Computed values

crystal	system	theory	remark	result
bare GaAs (110) substrate	Al atom (bonded to 2 C and Cl, and to As of the surface) of intact adsorbed AlMe2Cl, surface coverage 0.74 nm⁻²	PBEsol ΔSCF on r²SCAN+rVV10 geometries	its lab check passed, but had no case like this; its calibration, in a metal, may not carry over	binding energy Eb of the aluminum 2p3/2 level with respect to the vacuum level of the surface without adsorbates (calibrated to one measured line) 78.02 eV
Al2O3 (amorphous, bare surface)	surface Al atom (bonded to 3 O, and to Cl of the adsorbate; 0.3 Å below the adsorbate-free surface's top heavy atom) beside intact adsorbed SiH2Cl2, surface coverage 0.90 nm⁻²	r²SCAN ΔSCF on r²SCAN+rVV10 geometries	its lab check passed, but had no case like this; one small patch, and a learned potential made the glass; its calibration, in a metal, may not carry over; at best metastable, as a reacted form is lower	binding energy Eb of the aluminum 2p3/2 level with respect to the vacuum level of the surface without adsorbates (calibrated to one measured line) 79.69 eV
bare GaN (10-10) substrate	Al atom (in C2H5Al; bonded to C, and to 2 N and Ga of the surface) of reacted AlEt3 (split into C2H5Al (on Ga and N) and 2 × C2H5 (on Ga)), surface coverage 1.01 nm⁻²	HSE06 ΔSCF on r²SCAN+rVV10 geometries	its lab check passed, but had no case like this; its calibration, in a metal, may not carry over; other products may be lower	binding energy Eb of the aluminum 2p3/2 level with respect to the vacuum level of the surface without adsorbates (calibrated to one measured line) 79.07 eV
β-Si3N4(0001) surface with 6.0 F and 6.0 NH per nm²	Al atom (bonded to O and 2 C, and to F of the surface) of intact adsorbed AlMe2(OiPr), surface coverage 0.67 nm⁻²	HSE06 ΔSCF on r²SCAN+rVV10 geometries	its lab check passed, but had no case like this; its calibration, in a metal, may not carry over; at best metastable, as a reacted form is lower	binding energy Eb of the aluminum 2p3/2 level with respect to the vacuum level of the surface without adsorbates (calibrated to one measured line) 78.44 eV
bare Al(111) surface	surface Al atom (bonded to 9 Al, and to Pt of the adsorbate; level with the adsorbate-free surface's top heavy atom) beside reacted Pt(MeCp)Me3 (split into C3H9Pt (on Al) and C6H7 (on Al)), surface coverage 0.91 nm⁻²	RPBE ΔSCF on r²SCAN+rVV10 geometries	its lab check passed, but had no case like this; other products may be lower	Al 2p3/2 BE (vs. EF, one-point calibration to experiment) 72.73 eV; aluminum 2p3/2 core-electron binding energy shift (ΔCEBE) from the same level in the substrate 0.09 eV
bare AlN(10-10)	surface Al atom (bonded to 3 N, and to Cl of the adsorbate; level with the adsorbate-free surface's top heavy atom; one of 2 alike) beside reacted Si2Cl6 (split into Cl4Si2 (on Al and N) and 2 × Cl (on Al)), coverage 1.08 per nm²	r²SCAN ΔSCF on r²SCAN+rVV10 geometries	its lab check passed, but had no case like this; its calibration, in a metal, may not carry over; other products may be lower	binding energy Eb of the aluminum 2p3/2 level with respect to the vacuum level of the surface without adsorbates (calibrated to one measured line) 79.26 eV
amorphous Si2N2O with 1.7 NH2, 3.4 OH and 3.4 NH per nm²	Al atom (bonded to 3 C, and to O of the surface) of intact adsorbed AlMe3, coverage 0.85 per nm²	PBEsol ΔSCF on r²SCAN+rVV10 geometries	its lab check passed, but had no case like this; one small patch, and a learned potential made the glass; the surface is metastable, as it has a lower form; its calibration, in a metal, may not carry over	binding energy Eb of the aluminum 2p3/2 level with respect to the vacuum level of the surface without adsorbates (calibrated to one measured line) 77.09 eV
fluorinated monoclinic HfO2(-111) with a surface F density of 18.3 × 10¹⁴ cm⁻²	Al atom (bonded to O and 2 C, and to F of the surface) of intact adsorbed AlMe2(OiPr), surface coverage 0.76 nm⁻²	HSE06 ΔSCF on r²SCAN+rVV10 geometries	its lab check passed, but had no case like this; the surface is metastable, as it has a lower form; its calibration, in a metal, may not carry over; a bond of the surface opens	binding energy Eb of the aluminum 2p3/2 level with respect to the vacuum level of the surface without adsorbates (calibrated to one measured line) 80.32 eV
bare W(110)	Al atom (in C2H6Al; bonded to 2 C, and to 4 W of the surface) of the adsorbed product of the step AlHMe2 → AlMe2* + H*, coverage 0.88 per nm²	PBEsol ΔSCF on r²SCAN+rVV10 geometries	its lab check passed, but had no case like this; its calibration, in a metal, may not carry over; the product may have lower forms	Al 2p3/2 BE (vs. EF, one-point calibration to experiment) 72.31 eV